Simulation summary

We ran PBEsol on HSE06 bands + SOC on boron nitride [P-6m2, #187] and found that its electron mobility averaged over all directions at 300 K is 35.39 cm² V⁻¹ s⁻¹, its electron mobility perpendicular to the c axis at 300 K is 50.97 cm² V⁻¹ s⁻¹, its electron mobility along the c axis at 300 K is 4.242 cm² V⁻¹ s⁻¹, its mean μe in the strained plane at 300 K is 50.97 cm² V⁻¹ s⁻¹, its cross-plane electron mobility (normal to the strained plane, 300 K) is 4.242 cm² V⁻¹ s⁻¹ and its directionally averaged hole mobility at 300 K is 93.60 cm² V⁻¹ s⁻¹. As measured, BN (cubic, F-43m) has an electron mobility of 200 cm²/(V s) (300 K) and a hole mobility of 500 cm²/(V s) (300 K). As measured, BN (zincblende, F-43m) has an electron mobility of 200 cm²/(V s) (n-type, highest achieved, donor density 6e16 cm-3). We ran GGA-PBEsol on B1 barium sulphide (ε_biax = -1.5% in the (111) plane) and found that its lowest ω_opt(Γ) (< 0 if imaginary) is 150.9 cm^-1, its mean phonon thermal conductivity κph at a temperature of 300 K is 7.975 W m-1 K-1, its lattice thermal conductivity perpendicular to the c axis at 300 K is 7.977 W m-1 K-1, its c-axis phonon thermal conductivity κph at T = 300 K is 7.971 W m-1 K-1 and its average κL at 300 K (isotopically pure) is 8.028 W m-1 K-1.